Calculated properties

1. MgSe3Sn3Te (No. 25): MACE-MPA-0 (machine-learned potential) average volume per atom 27.6 A^3/atom